Simulation summary

RuB (space group I41md) by WC (remark: doubtful: it includes the strain energy of another functional's geometry) -> formation enthalpy -0.27 eV atom⁻¹
tetragonal ScIr2In (space group P4/mmm), neutral missing Ir atom, 32-atom host supercell by r²SCAN -> density of states N(E) averaged over approximately EF ± 0.4 eV 0.278 states/eV per atom
tetragonal SrLaIr4Ge4 (space group P4/mmm), neutral Ir on the Ge site (site 1 of 2), 30-atom host supercell by r2SCAN-L -> density of states N(E) averaged over approximately EF ± 0.4 eV 0.390 states/eV per atom
(11-20) rhombohedral GeSi6C surface (space group R3m), 3.7-Å-thick slab by LDA -> ionisation energy 5.17 eV
trigonal K2NaRhH6 (space group P-3m1), neutral missing K atom, 30-atom host supercell by Hartree-Fock -> net spin magnetic moment per cell 1 Bohr magnetons, maximum spin magnetic moment on a single atom 0.083 Bohr magnetons
rhombohedral Cr2TaNbC4 (space group R-3m), W on the Nb site, substituted fraction x = 1/4 by AM05 (remark: doubtful: the cells may differ in a second way, such as a distortion that only some of them made, so their differences needn't come from the stated change) -> net spin magnetic moment per cell 12.07 Bohr magnetons
Sc3Au2CuZn3 (space group P-62m), (10-10) surface, 18.2 Å film by SCAN+rVV10 (remark: doubtful: it includes the strain energy of another functional's geometry) -> E_surf 1.88 J/m2
monoclinic HfZrSe2Te2 (space group Pm), nanosheet, 4 monolayers by LDA -> density of states N(E) averaged over approximately EF ± 0.2 eV 0.164 states/eV per atom
orthorhombic LaPt2Ge (space group Pnma) by PET-OMat-S (machine-learned potential) -> shear modulus (VRH average) 24.76 GPa, VRH-averaged elastic modulus E 69.26 GPa, isotropic Poisson ratio (VRH) 0.398, polycrystalline P-wave velocity 3.452 km/s, shear sound speed (polycrystalline) 1.418 km/s, Debye temperature from elastic constants 175.2 K
Cs2PtF4Cl2 (space group I4/mmm), Rb substituting for Cs, 1 in 8 by GGA-PBEsol -> energy of substitution 0.17 eV
orthorhombic TiTaRu2 (space group Cmmm), Nb on the Ti site (site 2 of 2), substituted fraction x = 1/6 by PET-MAD-S 1.6 (machine-learned potential) -> energy of substitution 1.27 eV
Ti2InN (space group P63/mmc) by r2SCAN+rVV10 -> density of states N(E) averaged over approximately EF ± 0.4 eV 0.496 states/eV per atom
ScSb3S6 (space group P21/m), P substituting for S (site 4 of 6), 1 in 24 by HSE06+D3(BJ) -> computed largest spacing between adjacent energy levels near the Fermi level 0.978 eV, computed energy of the lowest unoccupied state relative to the highest occupied state 0.000 eV
rhombohedral In2Ga2N3As (space group R3m), neutral missing N atom (next to 1 Ga), 32-atom host supercell by mTASK -> density of states N(E) averaged over approximately EF ± 0.4 eV 0.105 states/eV per atom
Hf2PtSe4Te2, neutral Te-on-Se antisite (site 2 of 4) in a sheet, 27-atom cell by HISS (remark: doubtful) -> ionisation energy 5.44 eV
(110) monoclinic NbMoGe4 surface (space group C2/m), 9.3-Å-thick slab by r²SCAN -> average nearest-neighbour interatomic distance 2.641 Å, distance between the top and bottom atomic planes of the slab 8.117 Å, minimum nearest-neighbour distance 2.615 Å
monoclinic BeV2O6 (space group C2) by DSH -> computed largest spacing between adjacent energy levels near the Fermi level 5.307 eV, computed energy of the lowest unoccupied state relative to the highest occupied state 5.307 eV
orthorhombic Y2RuNiGa4 (space group Amm2), neutral Ru on the Ni site, 32-atom host supercell by r²SCAN -> density of states N(E) averaged over approximately EF ± 0.4 eV 0.607 states/eV per atom
(110) cubic LaYRuCu surface (space group F-43m), 7.3-Å-thick slab by vdW-DF3-opt1 -> density of states N(E) averaged over approximately EF ± 0.2 eV 0.748 states/eV per atom
tetragonal TaRuCo2 (space group I4/mmm) by r²SCAN -> formation enthalpy -0.05 eV atom⁻¹
hexagonal Ta4NbVN6 (space group P-6), neutral vanadium on the Ta site (site 3 of 3), 36-atom supercell, referenced to the pure elements by r²SCAN -> formation energy 0.80 eV
hexagonal barium disilicide (space group P6/mmm), Mg on the Si site, substituted fraction x = 1/24 by r²SCAN -> unit-cell edge length a 4.146 Å, mean distance between the dopant and its 3 nearest neighbours 2.551 Å
monoclinic SnSi4 (space group Cm), B on the Si site (site 2 of 5), substituted fraction x = 1/24 by HSE -> computed largest spacing between adjacent energy levels near the Fermi level 0.305 eV, computed energy of the lowest unoccupied state relative to the highest occupied state 0.000 eV
MgZrRhNi (space group F-43m), neutral Zr-on-Mg antisite, 32-atom cell, from the pure elements by SCAN (remark: doubtful: it includes the strain energy of another functional's geometry) -> formation energy -0.28 eV
rhombohedral BaSrLa2CoTe2O12 (space group R3) by r2SCAN+rVV10 -> formation enthalpy -2.49 eV atom⁻¹
(110) cubic ScRhCuAl surface (space group F-43m), 10.9-Å-thick slab by LDA -> workfunction 4.15 eV
triclinic Li3Hg2In3Se3S5 (space group P1) by GGA-PBEsol -> formation enthalpy -0.73 eV atom⁻¹
orthorhombic LaCo2GeN (space group Cmcm) by r²SCAN -> unit-cell edge length a 3.816 Å, b-axis lattice constant 11.08 Å, c lattice constant 6.900 Å, crystal density 7.820 g/cc, average nearest-neighbour interatomic distance 2.126 Å, mean interatomic distance between germanium and its 6 nearest neighbouring atoms 2.433 Å
HfNb3C2N2 (space group Cm) by PBEsol+DMFT -> maximum PM-phase persistent d-shell moment 0.097 Bohr magnetons, maximum equal-time d-shell moment 1.642 Bohr magnetons, effective mass enhancement 1.068
(110) cubic SrCaSn surface (space group F-43m), 16.3-Å-thick slab by HSEsol -> computed bandgap energy 0.78 eV
(010) monoclinic Ca2CuGe2 surface (space group C2/m), 6.5-Å-thick slab by GGA-PBEsol -> average nearest-neighbour interatomic distance 2.664 Å, distance between the top and bottom atomic planes of the slab 4.467 Å, minimum nearest-neighbour distance 2.407 Å
CsCO3 (space group R-3c), neutral Cs vacancy, 40-atom cell by GGA-PBEsol (remark: doubtful: the moment doesn't fit the electron count, so bands are partly filled on this k-mesh) -> net spin magnetic moment per cell 3.284 Bohr magnetons, maximum spin magnetic moment on a single atom 0.212 Bohr magnetons